At the hybrid DFT (HSE06) level, interstitial H in 3C-SiC (space group F-43m) (3C polytype, charge 0, spin 1/2, about Cs symmetry, nucleus: C with 1 H at 1.08 Å and 3 Si at 1.87 Å, 2.74 Å from the atom with the most spin) (remark: this charge is never the stable one; the cell is far too small for this state) shows a ¹³C hyperfine tensor eigenvalue with the smallest absolute value of 39.7 MHz, an intermediate-magnitude principal value of the ¹³C hyperfine tensor of 39.7 MHz, a ¹³C hyperfine tensor eigenvalue with the largest absolute value of 43.3 MHz and a core spin-polarisation contribution to the ¹³C Fermi contact term of -0.21 MHz.